* O8 S1 Sb2 Te1 in P-1, No. 2: DFT-r2SCAN average volume per atom 15.4 Å³/atom
* N8 Zr7 in P-3m1, No. 164, (0001) surface plane: DFT-r2SCAN E$_{surf}$ 0.81 J m⁻²
* Pb1 Sn1 Te2 in P4/mmm, No. 123: r2SCAN+rVV10 average volume per atom 33.0 Å³/atom
* TiCoAs in Pnma: DFT-r2SCAN energy above the lowest-energy combination of other phases 95 meV per atom, electronic density of states at the Fermi level N(E$_{F}$) 0.19 per eV per atom